HSE06 run on Ge11Si6 in R-3m finished: atomic volume = 25 Å^3/atom
r²SCAN run on AlMgSiN3 in Cc finished: K0 = 195 GPa
r²SCAN run on KCo2P2 in I4/mmm finished: atomic volume = 18 Å^3/atom
HSE06 run on Cs2TeF6 in Fm-3m finished: computed E_gap = 5.4 eV